| Crystal | Space group | System | Theory | Theoretical largest energy gap near the Fermi level [eV] | Theoretical occupied-unoccupied gap [eV] |
|---|---|---|---|---|---|
| Ge8S3Se5 | P1 | neutral S-on-Se antisite (site 3 of 4), 32-atom cell | evGW0@r2SCAN | 1.528 | 1.528 |